DFT results

BaIn2Se4 (space group Fddd), (011) surface, ending in Se over 3 Se, from the bulk band edges by DFT-HSE06 -> electron affinity 3.74 eV
tetragonal In₄IrSc₅ (space group P4/mmm), (105) surface plane, outermost layer Sc, subsurface Sc₃IrIn₄ by DFT-r2SCAN -> surface energy 1.15 J/m2
TaTe5 (space group Cmcm) by r2SCAN+rVV10 -> layer strain when freed 0.3 %, layer spacing in the crystal 7.14 Å, shortest contact between layers 4.11 Å
hexagonal SnRhTh (space group P-62m), (11-21) surface plane, outermost layer 2 Rh, subsurface 2 Th by DFT-r2SCAN -> work function 3.37 eV
Cs3LiTi7O16 (space group P1), Ti on Li's site, in the growth that favours it most by r2SCAN with HSE06 band edges (remark: further charges may be stable) -> formation energy with Fermi level in mid gap -5.19 eV
tetragonal Ga₁₀NiLa₂ (space group I4/mmm), (101) surface plane, outermost layer Ga, subsurface Ga, Ga, Ga and La by DFT-r2SCAN -> surface energy 0.97 J/m2
monoclinic hafnia (space group P2₁/c), pair made of an In atom occupying a Hf lattice site and a La atom occupying a Hf lattice site by DFT-r2SCAN (remark: the host may rearrange around In_Hf–La_Hf(+1); a lower state of In_Hf–La_Hf(+1) may be missing; the host may rearrange around In_Hf–La_Hf(0)) -> transition level above valence band (+1/0) -0.56 eV
rhombohedral lithium nitrate (LiNO₃) (space group R-3c), (10-11) surface plane, outermost layer half a plane of LiO₂, subsurface NO by DFT-r2SCAN -> outer atoms move out from slab middle (Li) -0.46 Å
Zn4OS3 (space group P-43m), (110) surface, ending in Zn2OS over Zn, from the bulk band edges by DFT-r2SCAN -> ionization energy 5.82 eV
zircon-type YAsO4 (space group I41/amd), O vacancy by r2SCAN with HSE06 band edges (remark: further charges may be stable) -> emission width at 300 K (electron capture at charge +1) 0.71 eV
CaZnSbF (space group P4/nmm), (100) surface, ending in CaZnSbF over CaZnSbF, from the bulk band edges by DFT-r2SCAN -> ionization energy 3.60 eV
monoclinic tin(IV) selenite (Sn(SeO₃)₂) (space group P2₁/c) by DFT-r2SCAN -> energy above hull 0.0 meV/atom, cohesive energy 3.95 eV/atom, density 4.57 g/cm³, formation energy with spin-orbit coupling -1.131 eV/atom; vs observed: density = 4.68 g/cm³ (β, monoclinic, single crystal, calculated from X-ray cell)
tetragonal Ni₃Fe (space group I4/mmm), dilute Al solute by DFT-r2SCAN (remark: it replaces Fe) -> heat of solution at saturation 0.82 eV, change of volume 0.8 Å³ per solute atom
olivine Mn₂GeS₄, (010) surface plane, outermost layer half a plane of Mn, subsurface S, from the bulk band edges by DFT-HSE06 -> electron affinity 3.47 eV
NbV₀.₂₅P₀.₇₅O₅ (space group Pnma), random alloy by DFT-HSE06 -> calculated band gap 3.83 eV
Sn3O4 (space group P42/mbc), F on O's site, site 8g at 0.33 0.83 0.25, in the growth that favours it most by r2SCAN with HSE06 band edges -> formation energy with Fermi level in mid gap 0.63 eV